Computed values

We ran transition-state theory on rev-vdW-DF2//r2SCAN+rVV10 on the reaction HfCp2Me2 → Hf(C5H5)2Me* + Me* (HfCp2Me2 = bis(cyclopentadienyl)dimethylhafnium) at a full inhibitor layer of ethanol (bound by EtOH → C2H5O* + ½ H2; 6.7 per nm²), less one molecule per cell, on W (110), bare (supercell area 1.48 nm², p_gas = 10 Pa) (remark: not checked against measurements; an unconfirmed saddle; the reference layer relaxed to a lower form; with estimated vibrations) and found that its Arrhenius Ea of the reaction from the adsorbed state at 250 °C is 2.18 eV, its log10 of the forward rate constant from the adsorbed state (s⁻¹) at 250 °C is -11.0 and its log10 of the gross forward rate per site in s⁻¹ at 250 °C, not corrected for the reverse reaction is -20.4.